GGA-PBEsol run on AlCu2GaO4 (P-3m1, #164), Ge replacing Al, -1.2% biaxial strain in the (0001) plane, 1/4 doping finished: unit-cell edge length a = 2.877 Å, lattice constant c = 11.56 Å, mean dopant-site bond length (CN = 6) = 1.961 Å, relative change in mean atomic volume = 1.220 %
GGA-PBEsol run on FeNi6Pt (P4/mmm, #123) finished: unit-cell edge length a = 3.550 Å, lattice constant c = 7.076 Å
GGA-PBEsol run on D022 Al3Ti finished: unit-cell edge length a = 3.818 Å, lattice constant c = 8.547 Å, calculated density = 3.434 g/cm^3, average nearest-neighbor distance ⟨dNN⟩ = 2.700 Å, shortest nearest-neighbor distance = 2.700 Å; vs measured: a = 3.85, c = 8.59 Å (D0_22), density 3.37 g/cm³ (tetragonal)
GGA-PBE run on fcc Ag, Co substitutional, sublattice concentration 1/27 finished: unit-cell edge length a = 4.128 Å, mean dopant-site bond length (CN = 12) = 2.880 Å, relative change in mean atomic volume = -1.272 %
PBE+D3(BJ) run on MoNbS8W2 (P-6m2, #187), P replacing S (site 1 of 4), sublattice concentration 1/24 finished: unit-cell edge length a = 3.193 Å, lattice constant c = 23.89 Å, mean dopant-site bond length (CN = 3) = 2.425 Å, relative change in mean atomic volume = -0.352 %
r2SCAN+D3(BJ) run on WSeTe (P63mc), Sb substituting for Se, 1 in 8 finished: unit-cell edge length a = 3.440 Å, lattice constant c = 13.43 Å, mean dopant-site bond length (CN = 3) = 2.716 Å, relative change in mean atomic volume = 0.540 %
GGA-PBEsol run on GaIn6P7 (R3m, #160), Ge replacing In (site 2 of 6), 16.7% Ge doping finished: unit-cell edge length a = 4.119 Å, lattice constant c = 68.92 Å, mean dopant-site bond length (CN = 4) = 2.416 Å, relative change in mean atomic volume = -2.131 %
GGA-PBE run on Cd3Mn2Te5 (Cm, #8) finished: unit-cell edge length a = 8.004 Å, b = 4.621 Å, lattice constant c = 18.91 Å
r²SCAN run on K2Na3Br5 (I4/mmm) finished: unit-cell edge length a = 4.453 Å, lattice constant c = 30.85 Å
GGA-PBE run on C4Si2Ta3Ti3 (P3m1, #156), Hf replacing Ta (site 3 of 3), sublattice concentration 1/12 finished: unit-cell edge length a = 3.131 Å, lattice constant c = 17.83 Å, mean dopant-site bond length (CN = 6) = 2.273 Å, relative change in mean atomic volume = 0.481 %
GGA-PBE run on Cs2HgI6Pd (I4/mmm, #139) finished: unit-cell edge length a = 8.673 Å, lattice constant c = 11.93 Å
GGA-PBEsol run on Hg8S5Se3 (P3m1), As substituting for S (site 2 of 5), 20% As finished: unit-cell edge length a = 4.216 Å, lattice constant c = 28.00 Å, mean dopant-site bond length (CN = 4) = 2.593 Å, relative change in mean atomic volume = 0.818 %
PBE+D3(BJ) run on Ga3InSe2Te2 (P3m1, #156) finished: unit-cell edge length a = 3.993 Å, lattice constant c = 16.61 Å
r²SCAN run on infinite-layer CaCuO2, In replacing Cu, sublattice concentration 1/8 finished: unit-cell edge length a = 3.898 Å, lattice constant c = 3.152 Å, mean dopant-site bond length (CN = 4) = 2.038 Å, relative change in mean atomic volume = 3.003 %
GGA-PBE run on GeSiTi (F222, #22), Al replacing Ge, sublattice concentration 1/12 finished: unit-cell edge length a = 4.931 Å, b = 8.459 Å, lattice constant c = 8.722 Å, mean dopant-site bond length (CN = 10) = 2.739 Å, relative change in mean atomic volume = 0.086 %
GGA-PBE run on HfO8Si2Zr (I-4, #82), Ga replacing Si (site 1 of 2), sublattice concentration 1/4 finished: unit-cell edge length a = 4.821 Å, lattice constant c = 10.58 Å, mean dopant-site bond length (CN = 4) = 1.860 Å, relative change in mean atomic volume = 2.775 %